Calculated properties

compound, space group, system, functional, result
nickel monosilicide, No. 62, "isostructural with MnP, axes chosen so that b < a < c, pulled parallel to [101], only the axial stress nonzero", r²SCAN, distance between the Ni-Ni neighbours that the load stretches most (at 0% tensile strain) 2.644 Å; distance between the Ni-Ni neighbours that the load stretches most (at 1% tensile strain) 2.664 Å; distance between the Ni-Ni neighbours that the load stretches most (at 2.5% tensile strain) 2.695 Å; distance between the Ni-Ni neighbours that the load stretches most (at 3.1% tensile strain) 2.711 Å; distance between the Ni-Ni neighbours that the load stretches most (at 3.8% tensile strain) 2.728 Å
nickel monoaluminide, No. 221, "stretched along [211], otherwise unconstrained", r²SCAN, distance between the Ni-Ni neighbours that the load stretches most (at 21.3% tensile strain) 3.581 Å; distance between the Ni-Ni neighbours that the load stretches most (at 21.9% tensile strain) 3.597 Å; distance between the Ni-Ni neighbours that the load stretches most (at 22.5% tensile strain) 3.610 Å; distance between the Ni-Ni neighbours that the load stretches most (at 23.8% tensile strain) 3.636 Å; distance between the Ni-Ni neighbours that the load stretches most (at 25% tensile strain) 3.661 Å